First-principles data

* Sc4SbTe4 (C2/m): Eliashberg theory (on r2SCAN's linear response, with PBEsol's spin-orbit correction) Sommerfeld coefficient γ in r2SCAN, with any correction for spin-orbit coupling 7.93 mJ/(mol K²), superconducting temperature by anisotropic Eliashberg theory in r2SCAN, with any correction for spin-orbit coupling 0.0 K, electron-phonon coupling λ 0.18, superconducting temperature by isotropic Eliashberg theory in r2SCAN, with any correction for spin-orbit coupling 0.0 K, product of λ and the phonons' mean square energy in r2SCAN, with any correction for spin-orbit coupling 67 meV², logarithmic mean energy of the phonons that couple in r2SCAN, with any correction for spin-orbit coupling 15.9 meV
* Ta4Sr3O12 (Im-3): Eliashberg theory (on r2SCAN's linear response, with PBEsol's spin-orbit correction) Sommerfeld coefficient γ in r2SCAN, with any correction for spin-orbit coupling 9.89 mJ/(mol K²), superconducting temperature by anisotropic Eliashberg theory in r2SCAN, with any correction for spin-orbit coupling 0.0 K, electron-phonon coupling λ 0.21, superconducting temperature by isotropic Eliashberg theory in r2SCAN, with any correction for spin-orbit coupling 0.0 K, product of λ and the phonons' mean square energy in r2SCAN, with any correction for spin-orbit coupling 512 meV², logarithmic mean energy of the phonons that couple 35.0 meV